Computed values

We ran DFT-PBE on V_Si[0] (site 6 of 9) in Si9C [R3m, #160] (40 atoms per supercell) and found that its average DOS within approximately ±0.4 eV of the Fermi level is 0.157 states/eV per atom.

When TiNbC2 [P4/mmm, #123] is calculated with WC (remark: doubtful), the average DOS within approximately ±0.4 eV of the Fermi level is 0.319 states/eV per atom and the energy of mixing ΔE_mix (reference states: TiC and NbC, both in space group Fm-3m) is -23.89 meV/atom.

When P_N in VMoN2 [P-3m1, #164] (substitution level 1/18) is calculated with DFT-r2SCAN, the average DOS within approximately ±0.4 eV of the Fermi level is 0.447 states/eV per atom.

When Sn_Ti in Sr2TiNbO6 [P4/mmm, #123] (substitution level 1/4) is calculated with DFT (LDA), the average DOS within approximately ±0.4 eV of the Fermi level is 0.218 states/eV per atom.

When Si_i[0] in LaRhSi3 [I4mm, #107] (25 atoms per supercell) is calculated with DFT-PBEsol, the average DOS within approximately ±0.4 eV of the Fermi level is 0.356 states/eV per atom.

When Ta2B [Pbcn, #60] is calculated with DFT-PBE, the average DOS within approximately ±0.4 eV of the Fermi level is 0.653 states/eV per atom.

When Si_Al (site 1 of 2) in D022 VAl3 (substitution level 1/27) is calculated with DFT-r2SCAN, the average DOS within approximately ±0.4 eV of the Fermi level is 0.214 states/eV per atom.

When NiCu2Al3 [P2/m, #10] is calculated with DFT-PBE, the average DOS within approximately ±0.4 eV of the Fermi level is 0.220 states/eV per atom.

We ran DFT-PBEsol on Sb_V in rutile VO2 [P42/mnm, #136] (substitution level 1/8) and found that its average DOS within approximately ±0.4 eV of the Fermi level is 0.473 states/eV per atom, its spin polarization ratio near the Fermi energy is 74.30 %, its net μ_spin per cell is 7.955 μB and its largest on-site spin moment is 1.258 μB.

We ran RPBE on HfMoC [P3m1] and found that its average DOS within approximately ±0.4 eV of the Fermi level is 0.610 states/eV per atom.

We ran optB88-vdW on ordered AgCuZn0.25Cd0.75 [Pmm2, #25] and found that its average DOS within approximately ±0.4 eV of the Fermi level is 0.331 states/eV per atom.

We ran DFT-r2SCAN on HfCoNiSi2 [I-4m2, #119] and found that its average DOS within approximately ±0.4 eV of the Fermi level is 0.403 states/eV per atom, its spin polarization ratio near the Fermi energy is 1.78 % and its largest on-site spin moment is 0.929 μB.

When La substituting for Y in YCu [Pm-3m] (12.5% La) is calculated with DFT-PBEsol, the average DOS within approximately ±0.4 eV of the Fermi level is 0.747 states/eV per atom.

When PdNiSi2 [Pmm2, #25] is calculated with DFT-PBEsol, the average DOS within approximately ±0.4 eV of the Fermi level is 0.292 states/eV per atom.

When CoCu [P4/mmm, #123] is calculated with TPSS, the average DOS within approximately ±0.4 eV of the Fermi level is 0.871 states/eV per atom, the spin polarization ratio near the Fermi energy is -63.73 % and the largest on-site spin moment is 1.737 μB.

We ran DFT-PBE on O substituting for N (site 1 of 3) in Hf3Zr2N5 [R-3m] (20% O) and found that its average DOS within approximately ±0.4 eV of the Fermi level is 0.343 states/eV per atom.

We ran DFT-PBE on FeCo8Se4S4 [I4/mmm, #139] and found that its average DOS within approximately ±0.4 eV of the Fermi level is 0.524 states/eV per atom.

When Pd [Fm-3m] is calculated with DFT-r2SCAN (remark: doubtful), the average DOS within approximately ±0.4 eV of the Fermi level is 1.593 states/eV per atom.

We ran DFT-r2SCAN on N_C (next to 3 Si) in NbSiC2 [P3m1, #156] (substitution level 1/16) and found that its average DOS within approximately ±0.4 eV of the Fermi level is 0.283 states/eV per atom.

We ran DFT-PBE on Co2HfSi2 [I4/mmm, #139] and found that its average DOS within approximately ±0.4 eV of the Fermi level is 0.570 states/eV per atom.

We ran SCAN on v_V[0] in AlB2-type VB2 [P6/mmm, #191] (24 atoms per supercell) and found that its average DOS within approximately ±0.4 eV of the Fermi level is 0.307 states/eV per atom.

When In5GaN3As3 [P31m, #157] is calculated with DFT-r2SCAN, the average DOS within approximately ±0.4 eV of the Fermi level is 0.170 states/eV per atom.

When S_Se[0] in ordered CdS0.5Se0.5 [P4/mmm, #123] (32 atoms per supercell) is calculated with DFT-PBEsol (remark: doubtful), the average DOS within approximately ±0.4 eV of the Fermi level is 0.113 states/eV per atom.

When HfZrTi3MoN6 [Cm, #8] is calculated with PBEsol+SOC, the average DOS within approximately ±0.4 eV of the Fermi level is 0.410 states/eV per atom.